Simulation summary

r2SCAN ΔSCF on r2SCAN+rVV10 geometries gives a surface Si atom (bonded to 3 C, and to O of the adsorbate; 0.1 Å below the adsorbate-free surface's top heavy atom) beside intact adsorbed EtOH on unterminated 4H-SiC(11-20) surface (surface coverage 0.93 nm⁻²) (remark: at best metastable, as a reacted form is lower) a Si 2p3/2 BE (vs. E_vac of the adsorbate-free surface, one-point calibration to experiment) of 105.73 eV, a Si 2p3/2 core-level shift with respect to the substrate line of 0.20 eV, an initial-state part of BE(Si 2p3/2) − BE(substrate Si 2p3/2) of -0.05 eV and a final-state relaxation term in BE(Si 2p3/2) − BE(substrate Si 2p3/2) of 0.25 eV. PBEsol ΔSCF on r2SCAN+rVV10 geometries predicts that a surface Si atom (bonded to Cl and 2 Ge, and to O of the adsorbate; 1.7 Å below the adsorbate-free surface's top heavy atom) beside adsorbed atomic O on Si₀.₅Ge₀.₅(100)(2×1) surface with one chlorine atom bonded to each end of every dimer (surface coverage 0.82 nm⁻²) (remark: one random arrangement of the alloy; a bond of the surface opens) has a Si 2p3/2 BE (vs. E_vac of the adsorbate-free surface, one-point calibration to experiment) of 106.78 eV and a Si 2p3/2 core-level shift with respect to the substrate line of 1.41 eV. HSE06 ΔSCF on r2SCAN+rVV10 geometries predicts that a surface Si atom (bonded to N and 2 Si, and to F of the adsorbate; 1.6 Å below the adsorbate-free surface's top heavy atom) beside reacted XeF2 (split into Xe (with no bond to the surface) and 2 × F (on Si)) on NH₂- and H-passivated Si(100)-2×1 (one of each per dimer, NH₂ lining one side of the row and H the other) (surface coverage 0.85 nm⁻²) (remark: its lab check passed, but had no case like this; other products may be lower) has a Si 2p3/2 BE (vs. E_vac of the adsorbate-free surface, one-point calibration to experiment) of 104.96 eV and a Si 2p3/2 core-level shift with respect to the substrate line of 1.61 eV. r2SCAN ΔSCF on r2SCAN+rVV10 geometries gives a Si atom (in SiH3; bonded to 3 H, and to O of the surface) of reacted SiH4 (split into SiH3 (on O) and H (on Zn)) on unfunctionalized (10-10) face of ZnO in the wurtzite structure (surface coverage 0.75 nm⁻²) (remark: its lab check passed, but had no case like this; other products may be lower) a Si 2p3/2 BE (vs. E_vac of the adsorbate-free surface, one-point calibration to experiment) of 106.70 eV. HSE06 ΔSCF on r2SCAN+rVV10 geometries predicts that a surface Si atom (bonded to 3 N, and to Cl of the adsorbate; 0.4 Å above the adsorbate-free surface's top heavy atom) beside reacted SiH2Cl2 (split into ClH2Si (on N) and Cl (on Si)) on bare (10-10) β-Si₃N₄ (surface coverage 0.76 nm⁻²) (remark: its lab check passed, but had no case like this; other products may be lower) has a Si 2p3/2 BE (vs. E_vac of the adsorbate-free surface, one-point calibration to experiment) of 108.18 eV and a Si 2p3/2 core-level shift with respect to the substrate line of 0.74 eV. r2SCAN ΔSCF on r2SCAN+rVV10 geometries predicts that a surface Si atom (bonded to 4 Ni and Si, and to O of the adsorbate; 0.1 Å above the adsorbate-free surface's top heavy atom; one of 2 alike) beside intact adsorbed Ti(OiPr)4 on bare NiSi(010), in the setting Pnma, whose b is the shortest axis (coverage 0.44 per nm²) (remark: its lab check passed, but had no case like this; the thin slab distorts; the surface is metastable, as it has a lower form; partly dissociated, with a bond stretched by over 18%) has a binding energy of the Si 2p3/2 photoemission line (zero at the Fermi level, calibrated using one measured line) of 99.98 eV, a Si 2p3/2 core-level shift with respect to the substrate line of 0.42 eV, an initial-state part of BE(Si 2p3/2) − BE(substrate Si 2p3/2) of 0.26 eV and a final-state relaxation term in BE(Si 2p3/2) − BE(substrate Si 2p3/2) of 0.16 eV. RPBE ΔSCF on r2SCAN+rVV10 geometries gives a Si atom (in a molecule with no bond to the surface; bonded to C and 3 Cl) of intact adsorbed Si(nPr)Cl3 on bare Cu(111) (coverage 1.14 per nm²) (remark: its lab check passed, but had no case like this; at best metastable, as a reacted form is lower; a charge-transfer final state, so the main line may lie higher) a binding energy of the Si 2p3/2 photoemission line (zero at the Fermi level, calibrated using one measured line) of 102.77 eV. RPBE ΔSCF on r2SCAN+rVV10 geometries predicts that a Si atom (bonded to 2 H and 2 I, and to Al of the surface) of intact adsorbed SiH2I2 on clean Al(111) surface (surface coverage 0.91 nm⁻²) (remark: its lab check passed, but had no case like this) has a binding energy of the Si 2p3/2 photoemission line (zero at the Fermi level, calibrated using one measured line) of 99.99 eV.